Simulation summary

Al2B3N4P in Cm, #8, at 4.5 GPa / LDA / V/N: 10.1 Å³ per atom
Na2TaNbO6 in R3, #146, +2% biaxial strain in the (0001) plane, other dimensions held / HSE06@PBE / theoretical electronic band gap: 4.38 eV
B2NP in P-6m2 / rVV10 / crystallographic density Dx: 2.160 g/cm3 / average nearest-neighbour interatomic distance: 1.691 angstrom / unit-cell edge length a: 2.929 angstrom / c: 6.890 angstrom / average distance from the P site to its 3 nearest neighbors: 1.691 angstrom
Li2CdSiSe4 in I-4, #82 / PET-MAD-S 1.6 (machine-learned potential) / stiffness matrix element C44: 22.92 GPa / Poisson's ratio (Hill): 0.304 / polycrystalline longitudinal sound velocity: 3.738 km s⁻¹ / transverse sound velocity vt of the polycrystalline aggregate: 1.982 km s⁻¹ / Debye temperature from elastic wave velocities: 227.9 K
HgGeN2 in P3m1, on the lattice of CdGeN2 / PBEsol / average nearest-neighbour interatomic distance: 1.928 angstrom / average distance from the Hg site to its 4 nearest neighbors: 2.214 angstrom
Na2VNbO6 in Fm-3m / SevenNet-0 (machine-learned potential) / Voigt–Reuss–Hill shear modulus: 81.30 GPa / E_Hill: 210.6 GPa / stiffness matrix element C11: 326.4 GPa / stiffness matrix element C12: 93.56 GPa / stiffness matrix element C44: 63.72 GPa / Poisson's ratio (Hill): 0.295
1T-SnSe2 in P-3m1 / PBE+D3(BJ) / stiffness matrix element C33: 31.14 GPa / stiffness matrix element C44: 10.85 GPa / Poisson's ratio (Hill): 0.260
In4SbP3 in P-43m, #215 / LDA / formation energy from the elements: -0.14 eV/atom